Calculated properties

hydroxylated (-111) face of monoclinic-phase HfO2 bearing 2.3 terminal and 2.3 bridging OH groups per square nanometer, C atom (bonded to 2 H and 2 C; 2.0 Å above the adsorbate-free surface's top heavy atom) of intact adsorbed HexSH, areal coverage of 0.76 per square nanometer | PBEsol ΔSCF on r2SCAN+rVV10 geometries (remark: its lab check passed, but had no case like this) | C 1s core-electron binding energy (CEBE) from the adsorbate-free substrate's vacuum level on a scale anchored to one measured line: 290.20 eV
the gas-phase dissociative ionization e⁻ + AlMeF2 → AlF2⁺ + CH3 + 2 e⁻ | r2SCAN-D4//ωB97X-D3(BJ) (remark: not checked against measurements) | thermodynamic threshold energy at 0 K: 12.15 eV
clean Si(001)-2×1, with one Ga atom just under the site, reaction Si2H6(g) → Si2H5* + H* (dissociative adsorption) at the two atoms of one dimer (bare Si and bare Si), 2.36 nm² cell | rev-vdW-DF2//r2SCAN+rVV10 (remark: r2SCAN+rVV10 missed its lab check on barriers) | activation barrier from the adsorbed state: 0.17 eV | TS energy vs. separated reactants: -0.36 eV | Ea,rev: 1.91 eV | Ea,overall (largest energy increase from any state to a later one): 0.17 eV
reaction Ru(dmbd)(CO)3* + O* → Ru(dmbd)(CO)2* + CO2* on Ru(0001) precovered with 7.5 O per nm², 1.59 nm² cell, dmbd: 2,3-dimethylbutadiene | optB88-vdW//rev-vdW-DF2 (remark: the same calculation in rev-vdW-DF2 missed its lab check on clean surfaces' barriers; the barrier may be too high, as the path starts above the reactants' lowest state; only an estimate, as no saddle converged; the clean surface's cell may differ in width; the clean surface's value is doubtful) | ΔEa,app (covered − clean), with gas-phase reference states: 3.08 eV
reaction cyclo[CH2CH2CH2CH2CH]* → cyclo[CH2CH2CH2CHCH]* + H* on Si-terminated hexagonal MoSi2(10-11) | rev-vdW-DF2 | breaking C-H bond distance at the TS: 1.68 Å | imaginary frequency of the transition state (magnitude, rigid slab): 714 cm-1 | q_ads(TS), net Bader charge: -0.97 e | zero-point energy contribution to the forward activation barrier: -0.19 eV
glassy InGaZnO4, O atom (bonded to 3 In and 1 Zn; 2.73 Å from the defect) at interstitial H (charge +1; as a hydroxyl; nearest metals Ga at 2.4 Å, Ga at 2.5 Å, In at 2.5 Å, In at 2.6 Å and Zn at 3.3 Å) | HSE06 on r2SCAN geometries (remark: such values missed their lab check; a learned potential made the glass; the sign means little, as η is near 1) | ¹⁷O quadrupole coupling C_Q (eQV_zz/h): 1.95 MHz
Pca2₁ HfO2 with 6.25% Ti on the cation sites, in-plane lattice fixed to the polar phase's (001) plane at +3% biaxial strain, most stable orientation of this phase, one Hf30Ti2O64 special quasirandom structure | r2SCAN+rVV10 | volume per cation site: 34.11 Å3 | σ∥ (mean in-plane stress, tensile positive): 7.7 GPa
butanal adsorbed on Mo(110), with half a layer of O in threefold hollows (2×1), coverage 0.89 per nm², intact | vdW-DF2 (remark: not checked against measurements) | binding energy to the surface (negative if bound): -0.78 eV
decomposition of adsorbed CH2CNCH2 to adsorbed CH2N and adsorbed CH2C on Al-terminated θ-CuAl2(001) | rev-vdW-DF2 (remark: not checked against measurements; the surface itself rearranges) | energy change of the surface reaction, each species adsorbed on its own: 0.06 eV
α-Al2O3, Cr replacing Al, charge 0, spin 3/2, about C3 symmetry, nucleus: Al with 6 O at 1.85 to 1.97 Å, 2.8 Å from the atom with the most spin, mean of 3 alike | DD-PBE0 on HSE06 geometries | ²⁷Al CQ: 1.65 MHz | site spin magnetisation (Voronoi-cell integration): 0.002 electrons
HfO2 (polar orthorhombic, No. 29) doped with La and Nb on 6.25% and 6.25% of the cation sites respectively, zero stress, single Hf28La2Nb2O64 SQS cell, homogeneous polarization switching with polar and spacer layers interchanged | HSE06 on r2SCAN+rVV10 geometries (remark: not checked against measurements; may be too low, as this method's own top may lie elsewhere; another path to the same state is lower) | activation barrier for ferroelectric switching: 24.9 meV per formula unit
amorphous In-Zn oxide (In:Zn = 1:1), In atom (bonded to 5 O; 3.05 Å from the defect) at interstitial H (charge -1; as a hydroxyl; nearest metals In at 2.6 Å, In at 2.6 Å, Zn at 2.7 Å, In at 2.7 Å and Zn at 2.7 Å) | HSE06 on r2SCAN geometries (remark: such values missed their lab check, which had only other elements; a learned potential made the glass; the structure isn't a minimum in HSE06; it may ionize in a larger cell; metals trap two of the electrons, and in HSE06 such forms are almost never as stable as charge +1; includes a lasting rearrangement of the glass) | ¹¹⁵In NQCC (C_Q): -319 MHz
gaseous ZrCl(NH2), name: amidochlorozirconium | B2GP-PLYP-D3(BJ)//ωB97X-D3(BJ) (remark: the singlet is spin-contaminated, so the true gap may differ much; a ground state's spin is unsure) | ΔE_elec(singlet − triplet): 0.09 eV
W(110)/m-HfO2(010)/W(110) stack with 5.6 extra O atoms per nm², W vacancy (in the electrode's outer plane; nearest its centre are O at 2.0 Å, W at 2.6 Å and W at 2.6 Å) in a stack | PBEsol on r2SCAN geometries (remark: atoms' shifts narrowly missed their lab check; one small model of the interface) | initial-state contribution to the defect-induced O 1s binding-energy shift of an atom 2.0 Å from the defect's center: -0.80 eV | initial-state contribution to the defect-induced W 4f binding-energy shift ΔEB, averaged over 2 atoms at a distance of 2.6 Å from the defect center: 0.07 eV | defect-induced initial-state W 4f binding-energy shift for one atom 2.7 Å from the defect center (lower-valued of 2 site types at that distance): 0.02 eV | defect-induced chemical shift of the tungsten 4f binding energy (initial state, one atom, higher-valued of 2 environments at 2.7 Å from the defect centre): 0.46 eV | initial-state contribution to the defect-induced O 1s binding-energy shift of an atom 2.8 Å from the defect's center: 0.94 eV | initial-state contribution to the defect-induced W 4f binding-energy shift of an atom 2.8 Å from the defect's center: 0.00 eV
adsorbed SiF2I on Si-terminated CoSi2(111) | optB88-vdW//rev-vdW-DF2 (remark: the same calculation in rev-vdW-DF2 missed its lab check) | formation energy relative to HF(g), SiH4(g), HI(g) and H2(g): -4.33 eV
gas-phase reaction Hf(CH3)2Cp2 + cyclo[OSiH2OSiH2] → Hf(OSiH2OSiH2CH3)(CH3)Cp2, second reactant: a molecular model of a siloxane ring of two Si; surface modeled: silica | transition-state theory with Eckart tunneling on PBE0-D3(BJ)//ωB97X-D3(BJ) (remark: not checked against measurements; overstated, as the saddle lies below the reactants) | log10 of the bimolecular rate constant in cm³/(molecule·s) at 100 °C (high-pressure limit): -17.7 | log10 of the bimolecular rate constant in cm³/(molecule·s) at 200 °C (high-pressure limit): -17.4 | log10 of the bimolecular rate constant in cm³/(molecule·s) at 300 °C (high-pressure limit): -17.3 | log10 of the bimolecular rate constant in cm³/(molecule·s) at 400 °C (high-pressure limit): -17.1
C substituting for one Ir atom at a depth of 0.8 Å in Si-terminated IrSi(011), C relaxes to an off-site position, axes chosen so that b < a < c | rev-vdW-DF2 (remark: this method missed its lab check on pure metals; reference state: a whole plane shifted sideways, so it may depend on the slab's size) | energy of the impurity at this site relative to the same kind of site 3.5 Å deep (negative means more stable here): -0.12 eV
the reaction Al(Me-amd)* → Al* + Me-amd* on Ir(111), Me-amd: N,N'-dimethylacetamidinate | rev-vdW-DF2 (remark: this method puts whole depositions too far uphill) | energy change of the surface reaction, each species adsorbed on its own: 0.40 eV
pristine (100) surface of TiN, bis(ethylcyclopentadienyl)ruthenium adsorbed, A = 1.16 nm², P = 10 Pa | transition-state theory on r2SCAN+rVV10 (remark: not checked against measurements; its electronic state is in doubt) | log10 of the equilibrium site occupancy (fraction of sites) by the intact molecule at 250 °C, neglecting reactions: -4.1
antiperovskite La3PbC, at the r2SCAN equilibrium geometry | r2SCAN + SOC | areal ballistic conductance for transport normal to the (001) plane: 0.285 ×10¹⁵ S/m² | areal ballistic conductance for transport normal to the (110) plane: 0.290 ×10¹⁵ S/m² | areal ballistic conductance for transport normal to the (111) plane: 0.293 ×10¹⁵ S/m²
a-Si3N4 with an areal density of 4.3 per nm² for NH2 and 4.3 per nm² for NH, reaction [C5H7O2]* + Ru(dmbd)(CO)3 → [C5H7O2]Ru(dmbd)(CO)2* + CO (Ru(dmbd)(CO)3 = tricarbonyl(2,3-dimethylbutadiene)ruthenium) at a full inhibitor layer of acetylacetone (enol) (bound by Hacac + NH2* → C5H7O2* + NH3; 3.4 per nm²), less one molecule per cell,, A = 1.16 nm², P = 10 Pa | transition-state theory on optB88-vdW//r2SCAN+rVV10 (remark: not checked against measurements; its edge-sharing tetrahedra may be unusually reactive; one patch of a glass that a learned potential made; the slab has a lower form; with estimated vibrations) | −kB d ln k_des/d(1/T) of the gaseous product at 250 °C: 0.20 eV | log10 of the desorption rate constant of the gaseous product in s⁻¹ at 250 °C: 12.3
gaseous WOCl, 10 Pa in 100 Pa of N2 | unimolecular rate theory on r2SCAN-D4//PBE0-D3(BJ) (remark: the same calculation in ωB97M-V missed its lab check on main-group rates; spin-orbit coupling is treated only roughly; a ground state's spin is unsure) | log10(k_max / s⁻¹) for total one-step unimolecular decomposition at 100 °C, with k_max an upper bound: -57.8 | log10(k_max / s⁻¹) for total one-step unimolecular decomposition at 200 °C, with k_max an upper bound: -43.5 | log10(k_max / s⁻¹) for total one-step unimolecular decomposition at 300 °C, with k_max an upper bound: -34.3 | log10(k_max / s⁻¹) for total one-step unimolecular decomposition at 400 °C, with k_max an upper bound: -27.8
amorphous In-Zn oxide (In:Zn = 5:1), O atom (of those within 4 Å) whose 1s level changes most at an O vacancy (charge 0) | r²SCAN (remark: such values missed their lab check; a learned potential made the glass; most sites may ionize in a larger cell; some sites aren't minima in HSE06; some sites include a lasting rearrangement of the glass) | mean magnitude of the ¹⁷O quadrupolar coupling constant C_Q over 6 sites: 3.90 MHz | minimum magnitude of the ¹⁷O quadrupolar coupling constant C_Q over 6 sites: 0.65 MHz | greatest magnitude of C_Q = e²qQ/h for ¹⁷O among 6 sites: 5.48 MHz | 1σ scatter of absolute ¹⁷O C_Q values over 6 sites: 1.82 MHz
the gas-phase ion-pair formation e⁻ + CH2FCH2 → C2H3F⁺ + H⁻ + e⁻, parent molecule: 2-fluoroethyl radical | ωB97M-V//ωB97X-D3(BJ) (remark: not checked against measurements) | thermodynamic threshold energy at 0 K: 10.68 eV